Simulation summary

magnesium cadmium zinc oxide Mg4CdZnO6 [C2/m], neutral Mg vacancy (site 1 of 2), 24-atom simulation cell, with respect to the elemental phases by DFT-PBEsol → E_f 7.91 eV
GaAl2P3 [P63mc], neutral Ga vacancy, 36-atom cell, from the pure elements by DFT-HSE06 (remark: doubtful: it includes the strain energy of another functional's geometry) → E_f 5.40 eV
Ti2TaNbC2 [P3m1], neutral Nb interstitial, 48-atom cell, from the pure elements by DFT-r2SCAN → E_f 3.60 eV
intermetallic Zr6InAl [Pm-3], neutral Al on the In site, 32-atom simulation cell, with respect to the elemental phases by DFT-HSE06 (remark: doubtful: it includes the strain energy of another functional's geometry) → E_f 0.07 eV